Computed values

crystal  space group  case  functional  result
hexagonal Ta-Co compound TaCo3  P6_3/mmc  -  r2SCAN  lattice constant a 5.114 Å; lattice constant c 4.115 Å
cubic InP  F-43m  Co(In) defect, 1 in every 16 substituted  r2SCAN  lattice constant a 5.860 Å; mean distance from the doped site to its 4 nearest neighbours 2.298 Å; change in volume per atom -2.375 %